Simulation summary

PBEsol on rescaled r²SCAN geometries run on excess carbon atom in a-Ta36Si14N50, averaged over cells, excluding ZPE (remark: not checked against measurements; a cell of the glass isn't fully settled; a most stable site has a host atom moved to another place, and a lower one may have been missed; a learned potential made the glass) finished: solution energy at the most stable site (per atom, from diamond) = 0.03 eV